First-principles data

r2SCAN+rVV10 gives the reaction Hf(NMe2)4 → C8H23HfN4* + H* (by C-H scission; Hf(NMe2)4 = tetrakis(dimethylamido)hafnium) at a full inhibitor layer of trimethylamine (bound by NMe3 → C3H8N* + ½ H2; 3.2 per nm²), less one molecule per cell, on bare Ru(0001) surface (1.57 nm² cell) (remark: not checked against measurements) a TS energy relative to separated reactants of -0.32 eV, a reaction barrier from the adsorbed state of 0.76 eV, a transition-state energy difference between the inhibited and uninhibited surfaces (inhibited − uninhibited, each at its best site) of 3.25 eV and a ΔE_rxn (separated reactants → adsorbed products) of -1.12 eV.
HSE06-D3(BJ)//r2SCAN+rVV10 predicts that the reaction O-H* + Hf(NMe2)4 → O-Hf(NMe2)3* + HNMe2 (Hf(NMe2)4 = tetrakis(dimethylamido)hafnium) at a full inhibitor layer of butylphosphonic acid (bound by BuPO3H2 + OH* → PC4H10O3* + H2O; 5.6 per nm²), less one molecule per cell, on Cu2O(100) with 5.6 bridging OH per 100 Å² (model for the native oxide on copper) (1.43 nm² cell) (remark: not checked against measurements; a surface atom is drawn up, over an unknown barrier; from a constrained structure, not a true saddle; the reference layer relaxed to a lower form) has a TS energy relative to separated reactants of 6.88 eV and a reaction barrier from the adsorbed state of 7.61 eV.
r2SCAN+rVV10 gives the reaction Mo(MeCp)(CO)2(NO) → O* + C8H7MoNO2* (Mo(MeCp)(CO)2(NO) = dicarbonyl(methylcyclopentadienyl)(nitrosyl)molybdenum) at a full inhibitor layer of (dimethylamino)trimethylsilane (bound by SiMe3(NMe2) → SiC5H14N* + ½ H2; 2.0 per nm²) on bare W(110) (1.48 nm² cell) (remark: not checked against measurements; the inhibitors move aside, over an unknown barrier; the top may be a constrained point on the way into the layer) a TS energy relative to separated reactants of -0.14 eV.
r2SCAN+rVV10 predicts that the reaction Si-O + H2 → Si-H + H-O of one molecule with one Si-O bond in non-crystalline SiO2 (at one 1.63 Å bond picked as typical, with the attacked Si bonded to 4 O, and the leaving O to 2 Si at an angle of 128° to the bond) (remark: barely checked against measurements; a learned potential made the glass; probably about 0.2 eV too low, to judge by coupled cluster on molecules) has a ΔE‡ (relative to the separated gas molecule and glass) of 2.51 eV and an E_act with respect to the molecule's most favorable state next to the bond of 2.65 eV.